Calculations on a surface Si atom (bonded to 2 H and 2 Si; 0.1 Å below the adsorbate-free surface's top heavy atom) beside intact adsorbed CH2 on Si₀.₅Ge₀.₅(100)-(2×1):H with one H per dimer atom (coverage 0.82 per nm²) with r²SCAN ΔSCF on r²SCAN+rVV10 geometries (remark: one random arrangement of the alloy; partly dissociated, with a bond stretched by over 18%; at best metastable, as a reacted form is lower; a bond of the surface opens) yield a Si 2p3/2 initial-state shift vs. the substrate line of 0.32 eV and a final-state contribution to the Si 2p3/2 core-level shift relative to the substrate peak of 0.29 eV.